Calculated properties

1. Zr2CN (space group R-3m, No. 166), Se-on-N substitution, 1/7 substitution: DFT-PBE (remark: doubtful: it includes the strain energy of another functional's geometry) substitution energy E_sub 3.27 eV
2. Si2GeSn (space group R3m, No. 160), Bi-on-Ge substitution, 1/7 substitution: DFT-PBE substitution energy E_sub 1.29 eV
3. Al6NbTa (space group P4/mmm, No. 123), W-on-Nb substitution, 1/4 substitution: PET-OMat-S (machine-learned potential) substitution energy E_sub 1.09 eV
4. W3GeSi5 (space group Fmm2, No. 42), Bi-on-Si substitution (next to 3 Ge, 2 Si and 5 W), 1/15 substitution: PET-OMAD-S (machine-learned potential) substitution energy E_sub 4.07 eV
5. RuZrBa2O6 (space group P4/mmm, No. 123), Sr-on-Ba substitution, 1/8 substitution: PET-OMat-S (machine-learned potential) substitution energy E_sub -0.01 eV
6. ZrHfS3Se (space group P3m1), Bi substituting for Se, 1 in 4: DFT-PBEsol (remark: doubtful: it includes the strain energy of another functional's geometry) substitution energy E_sub 2.17 eV
7. ZnMgO2 (space group R-3m, No. 166), Cu-on-Zn substitution, in-plane biaxial strain of +1%, (0001) orientation (pseudocubic {111}), 1-in-7 substitution: DFT-PBE substitution energy E_sub 2.17 eV
8. AlGaPSb (space group R3m, No. 160), Mg-on-Al substitution, 1/7 substitution: PET-OMAD-S (machine-learned potential) substitution energy E_sub -0.18 eV
9. 8H-zinc(II) sulfide (space group P63mc, No. 186), Se-on-S substitution (site 1 of 4), 1/24 substitution: SevenNet-0 (machine-learned potential) substitution energy E_sub 0.26 eV
10. zinc-blende copper monochloride (space group F-43m, No. 216), S-on-Cl substitution, 1/16 substitution: DFT-r2SCAN substitution energy E_sub 0.20 eV
11. magnesium monoxide (space group R-3m, No. 166), N-on-O substitution, -2.4% (111) epitaxial strain, dopant fraction 1/16: SevenNet-l3i5 (machine-learned potential) substitution energy E_sub 5.66 eV
12. Hf2Sn2Se3S5 (space group P1), N substituting for S (site 1 of 5), 1 in 10: DFT-PBE (remark: doubtful: it includes the strain energy of another functional's geometry) substitution energy E_sub 1.42 eV